First-principles data

Task: estimate the PBEsol result for the band of the O-H stretch of hydrogen-bonded OH bonded to Si (the lower in wavenumber of 2 such; one mode per cell) at the reacting site after the step Sn-O-H* + HfCl4 → Sn-O-HfCl3* + HCl (earlier: SnCl4 binds at O-H and loses Cl as HCl, then H2O replaces the grafted group's Cl with OH, releasing HCl (three times)) on α-cristobalite SiO<sub>2</sub>(101) with a single-silanol density of 4.9 nm⁻² (A<sub>cell</sub> = 1.6 nm²) (remark: not checked against measurements; the product may have lower forms).
Answer: infrared intensity (per cell, field normal to the surface) 130 km/mol